Calculated properties

a-HfO2 (6.7 OH/nm²), ZrCl4 adsorbed on a full inhibitor layer of (dimethylamino)trimethylsilane (bound by SiMe3(NMe2) + H* → SiC3H9* + C2H7N; 2.5 per nm²), 1.19 nm² cell / r2SCAN+rVV10 (remark: one patch of a glass that a learned potential made) / shortest chlorine–hafnium distance, from the molecule to the surface 2.88 Å / shortest zirconium–oxygen distance, from the molecule to the surface 2.16 Å / precursor Zr height relative to the top of the undisturbed layer (highest heavy atom) -3.2 Å / net Bader charge of the adsorbed molecule -0.12 e